{"compound": "Ca3SnGe2(BO3)6", "space_group": "P-1", "method": "r²SCAN", "compression modulus [GPa]": 137}